Calculated properties

Compound; Case; Functional; Remark; Deformation energy of the surface [eV]; Deformation energy of the adsorbate [eV]; Interaction energy of the deformed adsorbate and surface [eV]; Nonlocal dispersion term of the adsorption energy [eV]
NMe3 adsorbed on dried amorphous SiO2, with strained, exposed Si and 1.4 free OH per nm²; coverage 0.69 per nm², intact; r2SCAN+rVV10; "one small patch, and a learned potential made the glass; the surface is metastable, as it has a lower form"; 1.20; 0.13; -3.16; -0.32